ionizing electron collision that splits a free CrO molecule to give O + Cr⁺ + 2e by CCSD(T)//ωB97X-D3(BJ) (remark: not checked against measurements; a large triples correction) -> thermodynamic threshold (T = 0 K) 11.36 eV
Si3N4 on (001)-oriented Si, model's 2 Si atoms bonded to three N and one H in the amorphous Si3N4 in a stack by PBEsol on HSE06 geometries (remark: atoms' shifts narrowly missed their lab check; one small model of the interface; the frozen core made Si's shifts 12% too large in test molecules; includes this model's interface dipole) -> mean initial-state Si 2p binding energy shift relative to the average in the Si interior 0.42 eV, initial-state Si 2p XPS shift (minimum, referenced to the average peak position inside the Si) 0.26 eV, highest initial-state silicon 2p binding energy minus the corresponding mean inside the Si 0.58 eV
the gas-phase dissociative electron attachment e⁻ + Mg(NH2)(NEt2) → Mg(NH2) + NEt2⁻ by ωB97M-V//ωB97X-D3(BJ) (remark: not checked against measurements) -> thermodynamic threshold (T = 0 K) 2.44 eV
surface reaction CH3CH2C(C)O* + O* ⟶ CH3CHC(C)O* + OH* on the Mo(321) slab by r2SCAN+rVV10//rev-vdW-DF2 (remark: the same calculation in rev-vdW-DF2 missed its lab check) -> ΔE‡ from the separately adsorbed reactants 1.36 eV
amorphous Al2O3 with 7.2 OH per nm², reaction O-H* + Mo(PhEt)2 → O-Mo(PhEt)(PhEt·H)* (Mo(PhEt)2 = bis(ethylbenzene)molybdenum), 2.22 nm² cell by rev-vdW-DF2//r2SCAN+rVV10 (remark: r2SCAN+rVV10 missed its lab check on barriers; a lower path may exist; one patch of a glass that a learned potential made; other bonds change too; the slab has a lower form) -> activation barrier from the adsorbed state 1.42 eV, transition-state energy referenced to the reactants at infinite separation 0.46 eV
a-InGaZnO4 obtained at a quenching rate of 270 K ps⁻¹, Zn atom (bonded to 6 O; 3.37 Å from the defect) at interstitial H (charge +1; as a hydroxyl; nearest metals Ga at 2.4 Å, Zn at 2.5 Å, Zn at 2.6 Å, In at 2.9 Å and Zn at 2.9 Å) by HSE06 on r2SCAN geometries (remark: such values missed their lab check; a learned potential made the glass; includes a lasting rearrangement of the glass) -> nuclear quadrupole coupling constant C_Q of ⁶⁷Zn -12.4 MHz
amorphous HfO2 with 6.7 OH groups/nm², C atom (bonded to 3 H and O) of intact adsorbed MeOH, coverage 0.84 per nm² by HSE06 ΔSCF on r2SCAN+rVV10 geometries (remark: its lab check passed, but had no case like this; one small patch, and a learned potential made the glass) -> EB(C 1s) (adsorbate-free surface E_vac = 0, calibrated to one experimental line) 291.31 eV
strontium-doped ZnO, rocksalt phase, doping level 4.17% of cation sites, stress-free, one quasi-random Zn46Sr2O48 cell by r2SCAN+rVV10 -> mean Bader net atomic charge on zinc 1.33 e, mean Bader net atomic charge on strontium 1.52 e, mean Bader net atomic charge on oxygen -1.33 e
gas-phase oxidative addition Rh(C2H4)(acac) + H2O → RhH(C2H4)(acac)(OH), acac: acetylacetonate by ωB97X-D3(BJ) (remark: a species has a lower, rearranged form) -> reaction entropy ΔSr (298 K, 1 bar) -151.5 J/(mol K), zero-point energy correction to the reaction enthalpy 6.2 kJ mol⁻¹
RuSi (Pm-3m), O_i defect, most stable site, O next to 2 Si, O taken from H2O with release of H2 by DFT (r2SCAN) (remark: not checked against measurements) -> dissolution energy neglecting zero-point vibrations 4.16 eV, dissolution energy including zero-point vibrational energy 3.93 eV
ligand-exchange intermediate for NbBr5(g) + Al(CH3)3(g) → Nb(CH3)Br4(g) + Al(CH3)2Br(g), singlet, with both the old and the new bonds by ωB97X-D3(BJ) -> d(Nb–Br) for the bond broken by the reaction 2.70 angstrom, Mayer bond index of the Nb-Br bond that the reaction cleaves 0.65, d(Al–C) for the bond broken by the reaction 2.15 angstrom, Mayer bond index of the Al-C bond that the reaction cleaves 0.45, Nb-C internuclear distance for the bond formed in going from reactants to products 2.35 angstrom, Mayer bond order of the new Nb–C bond made by the reaction 0.77
wurtzite GaN with Zn on 18.8% of the cation sites and compensating vacancies on 6.25% of the N sites, stress-free, one quasi-random Ga39Zn9N45 cell, single domain by DFT (r2SCAN) (remark: not checked against measurements) -> piezoelectric tensor element e33 0.79 C m⁻², piezoelectric tensor element e31 -0.43 C m⁻², piezoelectric tensor element e15 -0.27 C m⁻², piezoelectric modulus e31,f of a laterally clamped film -0.65 C m⁻²
the gas-phase reaction As(NEt2)3 + NH3 → As(NH2)(NEt2)2 + HNEt2 by CCSD(T)//PBE0-D3(BJ) (remark: not checked against measurements) -> ΔrH(298 K) 7.8 kJ mol⁻¹
Sr-substituted rocksalt MgO (1 Sr_Mg per 16-f.u. cell), stress-free, space group Im-3m, pseudocubic axes a ≤ b ≤ c by DFT-LDA (remark: the same calculation in PBEsol on the r2SCAN+rVV10 structure missed its lab check) -> a-axis high-frequency permittivity ε∞ 3.24, relative permittivity at optical frequencies for E ∥ b 3.24, optical dielectric constant along the c axis 3.24
aqueous [Co(C3H2O4)2(H2O)2]²⁻ ion, octahedral, quartet, ligand bound by 4 carboxyl O; ligand, in any protonation state: malonate by ωB97M-V/SMD//B3LYP-D4 with no outer waters -> HOMO eigenvalue -9.074 eV, E_LUMO (possibly a diffuse state) 0.759 eV, implicit-solvent free energy of solvation -844.6 kJ mol⁻¹, μ about the COM 14.96 D
RhCl(CO)2(a) → Rh(CO)2(a) + Cl(a) on the Rh(111) surface with a preadsorbed hydrogen density of 6.0 atoms/nm², 1.01 nm² cell by harmonic transition-state theory on rev-vdW-DF2 (remark: this method missed its lab check on clean surfaces' barriers; may be too fast, as any rise to the separated fragments isn't counted) -> 200 °C forward rate constant, log10(k/s⁻¹) 12.0, 300 °C forward rate constant, log10(k/s⁻¹) 12.0, 400 °C forward rate constant, log10(k/s⁻¹) 12.0, log₁₀ of the reaction probability per gas-surface collision at 300 °C, without blocking by the layer 0.0
bond scission of adsorbed CNH that gives CN* and H* on tungsten (110) by RPBE//rev-vdW-DF2 -> energy barrier for the surface reaction from the adsorbed initial state 0.90 eV
Li2PtH2 (Immm), r2SCAN structure, axes a < b < c by LAK + Boltzmann transport with a constant mean free path (remark: the same calculation in r2SCAN missed its lab check; the mean Hall coefficient's sign depends on the scattering that is assumed; so anisotropic that a polycrystal's value can lie far from the mean; numerically unsure, as it hardly conducts in one direction) -> ordinary RH at 295 K (H ∥ a, low-field limit, negative if electron-like) -7.40 ×10⁻¹⁰ m³/C, low-field Hall coefficient R0 for H ∥ b at T = 295 K 2.87 ×10⁻¹⁰ m³/C, RH (ordinary, B → 0, B ∥ c, T = 295 K, negative if electron-like) -0.008 ×10⁻¹⁰ m³/C, direction-averaged initial slope dρ_H/dB of the ordinary Hall resistivity at 295 K (negative if electron-like) -1.51 ×10⁻¹⁰ m³/C
AlMe2Cl adsorbed on bare hexagonal La2O3(0001), coverage 0.83 per nm², intact by RPBE-D3//r2SCAN+rVV10 (remark: not checked against measurements; counts from the monomer, though the vapour can be largely dimers) -> adsorption energy E_ads (negative = exothermic) -2.26 eV
the gas-phase dissociation OsH4 → OsH3 + H by r2SCAN-D4//ωB97X-D3(BJ) (remark: not checked against measurements) -> bond strength (BDE, 0 K) 3.01 eV
gas-phase ion-pair formation e⁻ + SiMe2I2 → SiMe2I⁺ + I⁻ + e⁻ by B2GP-PLYP-D3(BJ)//ωB97X-D3(BJ) (remark: not checked against measurements) -> thermodynamic threshold (T = 0 K) 6.95 eV
3C-SiC (space group F-43m) doped with 1.8×10²¹ cm⁻³ Sn occupying 3.7% of the C sites, periodic array of neutral dopants, at the undoped r2SCAN lattice, no spin-orbit coupling by TASK on r2SCAN geometries (remark: not checked against measurements) -> M_rms·V_cell for dopant scattering of electrons (q = 0.96 Å⁻¹, states 0.89 eV from Ec) 120 eV Å³
CH3C(C)CHC(C)CH2 adsorbed on Ru(10-15) by rev-vdW-DF2 -> nearest surface Ru distance from adsorbate C 2.02 angstrom, nearest surface Ru distance from adsorbate H 1.97 angstrom, longest C-C bond length in the adsorbate 1.51 angstrom, C–H bond length in the adsorbate 1.16 angstrom
HfCp2Me2 adsorbed on TiN(111), with a full layer of O in the places of the next N, coverage 1.08 per nm², intact by vdW-DF2 (remark: not checked against measurements; an idealized termination; a bond of the surface opens) -> adsorption energy E_ads (negative = exothermic) -1.07 eV